Calculated properties

Task: estimate the DFT-PBEsol result for cubic ThCs2Cl6 (Fm-3m, No. 225).
Answer: G_VRH 4.58 GPa, VRH Young's modulus 11.85 GPa, elastic stiffness coefficient c11 14.59 GPa, elastic stiffness coefficient c12 6.97 GPa and elastic stiffness coefficient c44 5.19 GPa